Calculated properties

- Y2In [P63/mmc], (11-20) surface, 10.6 Å film: DFT (PBE) (remark: doubtful: it includes the strain energy of another functional's geometry) specific surface energy 0.9 J m-2
- ordered In0.4Ga0.4Al0.2As [R3m, No. 160]: PET-OMAD-S (machine-learned potential) elastic stiffness coefficient c44 25.87 GPa, ν_VRH 0.282, calculated Vickers hardness (empirical relation) 4.536 GPa, polycrystalline longitudinal sound velocity 4.396 km s⁻¹, shear sound speed (polycrystalline) 2.421 km s⁻¹, elastic-constant Debye temperature TD 274.8 K
- Ge2SiC [P3m1], (11-20) surface, 8.7 Å film: DFT (PBE) E_vac − E_VBM 4.6 eV
- ZnSiN2 [R3m, No. 160], (11-20) surface plane, 9.3 Å film: DFT (PBE) E_vac − E_VBM 5.4 eV
- GaAl3PAs3 [R3m], neutral As vacancy (site 2 of 3), 32-atom cell: DFT (r2SCAN) net spin magnetic moment per cell 0.920 Bohr magnetons, largest atomic spin magnetic moment 0.065 Bohr magnetons
- ordered Ge2.5Si0.5N4 [I-4, No. 82], Sb_Ge center (site 2 of 2), 1 in 10: DFT (LDA) (remark: doubtful) net spin magnetic moment per cell 0.407 Bohr magnetons, largest atomic spin magnetic moment 0.072 Bohr magnetons
- TaNb3N4 [Cm]: DFT (r2SCAN) lattice constant a 7.698 angstrom, unit-cell edge length b 2.950 angstrom, lattice constant c 7.698 angstrom
- Ti5Ge3 [P63/mcm], neutral Ge vacancy, 32-atom cell: DFT (PBE) electronic density of states near the Fermi level (within about 0.4 eV) 0.843 states/eV per atom